WC gives orthorhombic ordered Zr₁.₅Ti₀.₅N (space group Imma, no. 74) (Ima2 ordering) a DOS within ~0.4 eV of EF of 0.536 states/eV per atom.